With rev-vdW-DF2, we obtain for atomic H adsorbed on Ir(211) precovered with 9.1 H per nm² (1.09 nm² cell) (remark: this method missed its lab check on clean surfaces) an energy of formation from H2(g) of -0.44 eV and a change in adsorbate binding energy from the clean surface (positive = weakened, negative = strengthened) of 0.33 eV.

Calculations on vanadium (V, which isn't a vacancy) on Si's site next to interstitial H in 4H-SiC [P63mc] (4H polytype, charge 0, spin 1, on the quasi-cubic site of Si, about Cs symmetry, nucleus: C with 3 Si at 1.84 Å and 1 V at 1.97 Å, 1.97 Å from the atom with the most spin, mean of 2 alike) with r2SCAN on HSE06 geometries (remark: in a test radical the isotropic part was over 25% off the all-electron value) yield a ¹³C isotropic hyperfine parameter a_iso of -9.39 MHz and a b(¹³C) (where A∥ = a + 2b) of 1.66 MHz.

Calculations on a surface Ti atom (bonded to 5 N and H, and to Si of the adsorbate; 0.1 Å below the adsorbate-free surface's top heavy atom) beside the adsorbed product of the step SiH3(NiPr2) → SiH3* + NiPr2* on bare TiN(100) (coverage 0.86 per nm²) with RPBE ΔSCF on r2SCAN+rVV10 geometries (remark: its lab check passed, but had no case like this; its calibration, in a metal, may not carry over; the product may have lower forms) yield an E_B(Ti 2p3/2) (E_F = 0, calibrated to one experimental line) of 454.86 eV.

With r2SCAN on r2SCAN+rVV10 geometries, we obtain for an O atom (bonded to C and Ru, and to Ru of the surface; O-C 1.39 Å, O-Ru 2.08 Å, O-surface Ru 2.04 Å) of intact adsorbed Ru(acac)3 on pristine Ru(0001) (adsorbed at a surface density of 0.63 × 10¹⁴ per cm²) (remark: partly dissociated, with a bond stretched by over 18%) a ground-state Bader charge of O of -1.02 e, a Bader charge on O in the core-hole state, including the charge of the hole of -0.69 e and a core-hole-induced increase in the adsorbate's Bader electron count (overestimates CT) of 0.83.